Computed values

crystal	system	functional	remark	result
c-Si	N interstitial ($\mathrm{N_{i}}$), charge +1, C2v symmetry, local vibrational mode: the 2nd highest of 2	PBEsol at r²SCAN's lattice	-	harmonic wavenumber (64-site cell, one k-point) 824 cm-1
α-cristobalite SiO2(101) with 4.9 single silanols per nm²	band of the C-C stretch of CH bonded to two C and Hf (mixed with the bend of CH bonded to two C and Hf; C-C stretch of CH3 bonded to C; the 3rd highest in wavenumber of 3 such; 2 modes per cell) at the reacting site after the step O-H* + Hf(MeCp)2Me(OMe) → O-Hf(MeCp)2(OMe)* + CH4, 1.6 nm² cell	rev-vdW-DF2	such values missed their lab check in r2SCAN+rVV10; the product may have lower forms	harmonic wavenumber (intensity-weighted mean) 1237 cm-1